DFT results

| crystal | space group | system | method | remark | result |
|---|---|---|---|---|---|
| TaRu3 | P-6m2 | interstitial O | r²SCAN | - | binding energy Eb of one inserted O atom 1.72 eV; relaxation volume of one O interstitial 7.1 Å^3; M_tot(host cell + one O atom) − M_tot(host cell) 0.00 μB |
| Fe4AlSi3 | P4/mmm | interstitial O | r²SCAN | - | binding energy Eb of one inserted O atom -0.17 eV; relaxation volume of one O interstitial 9.4 Å^3; M_tot(host cell + one O atom) − M_tot(host cell) 0.89 μB |
| rhombohedral GaTi6C | R-3 | O in an interstitial position | r²SCAN | - | binding energy Eb of one inserted O atom 5.14 eV; relaxation volume of one O interstitial 4.9 Å^3; M_tot(host cell + one O atom) − M_tot(host cell) -1 μB |
| orthorhombic HfAs2 | Pnma | O in an interstitial position | r²SCAN | in a cell of 24 atoms | binding energy Eb of one inserted O atom 1.66 eV; relaxation volume of one O interstitial 11.9 Å^3 |
| Ba6MgHf(BO3)6 | R-3 | interstitial O | r²SCAN | - | binding energy Eb of one inserted O atom -1.00 eV; relaxation volume of one O interstitial 13.5 Å^3; M_tot(host cell + one O atom) − M_tot(host cell) 0.00 μB |
| cubic Zn3Zr3N | Fd-3m | O in an interstitial position | GGA-PBEsol | - | binding energy Eb of one inserted O atom 5.25 eV; relaxation volume of one O interstitial 0.5 Å^3; M_tot(host cell + one O atom) − M_tot(host cell) 0.00 μB |
| orthorhombic RhNi3La4 | Pmm2 | O in an interstitial position | r²SCAN | - | binding energy Eb of one inserted O atom 4.66 eV; relaxation volume of one O interstitial 19.6 Å^3; M_tot(host cell + one O atom) − M_tot(host cell) 0.00 μB |
| orthorhombic Hf5Ge4 | Pnma | O in an interstitial position | r²SCAN | - | binding energy Eb of one inserted O atom 3.18 eV; relaxation volume of one O interstitial 7.5 Å^3; M_tot(host cell + one O atom) − M_tot(host cell) 0.00 μB |
| cubic GaSc3N | Pm-3m | O in an interstitial position | r²SCAN | - | binding energy Eb of one inserted O atom 3.93 eV; relaxation volume of one O interstitial 5.0 Å^3; M_tot(host cell + one O atom) − M_tot(host cell) 0.00 μB |
| monoclinic Zn2Ba2P3 | C2/m | O in an interstitial position | r2SCAN+rVV10 | - | binding energy Eb of one inserted O atom 3.07 eV; relaxation volume of one O interstitial 3.6 Å^3; M_tot(host cell + one O atom) − M_tot(host cell) 0.00 μB |
| monoclinic Pd3Te4 | C2/m | O in an interstitial position | r²SCAN | - | binding energy Eb of one inserted O atom 0.30 eV; relaxation volume of one O interstitial 8.7 Å^3; M_tot(host cell + one O atom) − M_tot(host cell) 0.00 μB |
| tetragonal Al8Ge | I4/mmm | O in an interstitial position | revTPSS | sensitive to the k-mesh | binding energy Eb of one inserted O atom 3.52 eV |
| hexagonal Hf2Se | P63/mmc | O in an interstitial position | r²SCAN | - | binding energy Eb of one inserted O atom 5.40 eV; relaxation volume of one O interstitial 6.6 Å^3; M_tot(host cell + one O atom) − M_tot(host cell) 0.00 μB |
| Ba2Y2O5 | C2/m | interstitial O | r²SCAN | - | binding energy Eb of one inserted O atom -0.02 eV; relaxation volume of one O interstitial 7.3 Å^3; M_tot(host cell + one O atom) − M_tot(host cell) 0.00 μB |